DFT results

Formula	Space group	System	Functional	Result
CrY₂SbO₇ (001) surface	Imma	-	DFT-r2SCAN	valence band maximum below the vacuum level 3.11 eV
příbramite (CuSbSe₂)	-	-	HSE06, with r2SCAN's spin-orbit correction	computed photodiode band gap 1.17 eV
InSb3S6	R3m	-	r2SCAN+rVV10	elastic shear modulus 18 GPa; Young's modulus of elasticity 47 GPa
Tb2Co3Ge5	Ibam	-	DFT-r2SCAN	ratio of the second-largest to the largest principal plasma energy 0.96; solar absorptance of a flat surface 50 %; visible light transmittance of a film 10 nm thick 27 %; localised surface plasmon Q factor (−ε1/ε2) for 633 nm light 0.00; power reflection coefficient at 633 nm 44 %; polarised reflectance contrast ΔR at 633 nm 1 points
La₄P₃Se	Cmmm	-	DFT-r2SCAN	cell volume per atom 28.0 Å³/atom
GaZnAsS	R3m	-	Boltzmann equation in r2SCAN+rVV10	fractional contribution of intermode tunnelling to κph at T = 300 K from the phonon Boltzmann equation in r2SCAN 1.00 %; max/min LTC anisotropy at 300 K (DFT-r2SCAN + BTE) 1.05; lattice contribution to the thermal conductivity along the least conducting axis at 300 K, calculated by solving the BTE with the r²SCAN functional 21.67 W/(m·K); mean ratio of phonon line width to phonon frequency at 300 K (DFT-BTE, r2SCAN) 1.40 %; direction-averaged lattice contribution to the thermal conductivity at 300 K from Boltzmann transport theory at the r2SCAN level 22.41 W/(m·K)
FeCo5	Cmmm	-	DFT-r2SCAN	cell volume per atom 11.0 Å³/atom
CaLa2S4	I-42d	(112) surface	r2SCAN+rVV10	specific surface energy 0.87 J/m²